Computed values

TlPt2Se3 (P-3m1, no. 164), P_Se
functional: DFT-HSE06
acceptor level (0/1−) above Ev: 0.37 eV
acceptor level (0/1−) below Ec: 0.62 eV

C14H12CdN8S2 (P-1, no. 2)
functional: r2SCAN + spin-orbit coupling
remark: The holes are so heavy that they may hop rather than move in bands, which the calculation assumes
σ/τ (undoped, 900 K): 1e-05 ×10¹⁸ per Ω m s

AuRhS2 (P2/c)
functional: DFT-r2SCAN
zz component of the Au electric-field-gradient tensor in its principal axis system: -39.8 ×10²¹ V/m²
EFG asymmetry (Au): 0.21
Au quadrupolar coupling constant CQ (absolute value): 526 MHz
highest Au NQR frequency: 265 MHz

Bi4SnTe7 (P-3m1, no. 164), electron transport
functional: HSE06 + spin-orbit coupling
maximum power factor divided by relaxation time at room temperature: 2.7 ×10¹⁰ W/(m K² s)
maximum power factor divided by relaxation time at 600 K: 7.4 ×10¹⁰ W/(m K² s)
maximum power factor divided by relaxation time at 900 K: 17 ×10¹⁰ W/(m K² s)

half-Heusler titanium cobalt antimonide
functional: revTPSS
mean atomic volume: 16.4 Å³/atom

CaAuGaAl2 (I4mm)
functional: DFT-r2SCAN
Au quadrupolar coupling constant CQ (absolute value): 214 MHz
highest Au NQR frequency: 107 MHz

open-framework elemental silicon (Si24) (Cmcm, no. 63), Al_Si, 8f (0, 0.43, 0.16), growth conditions giving the lowest defect formation energy
functional: r2SCAN with HSE06 band edges
formation energy at the VBM for charge state 0: 1.21 eV
formation energy at the VBM for charge state -1: 1.24 eV

Fe3Ni3Ir2 (Immm, no. 71), 193Ir Mössbauer spectrum
functional: DFT-r2SCAN
QS(Ir): 1.28 mm/s
zz component of the Ir electric-field-gradient tensor in its principal axis system: 8.33 ×10²¹ V/m²
EFG asymmetry (Ir): 0.02